Calculated properties

Q: What does HSE06@PBE give for a two-dimensional structure of 1T-tin diselenide (4 ML)?
A: The IP is 6.27 eV.

Q: What does DFT (PBE) give for dicobalt carbide (space group Pnnm, #58)?
A: The density of states within about 0.2 eV of the Fermi energy is 0.824 states/eV per atom.

Q: What does PET-OMAD-S (machine-learned potential) give for ordered Mg0.5Hg0.5S (space group P4/mmm, #123)?
A: The formation energy from the elements is -0.75 eV per atom.

Task: estimate the DFT (PBE) result for Ga5N2P2As (space group Cm).
Answer: density of states within about 0.4 eV of the Fermi energy 0.063 states/eV per atom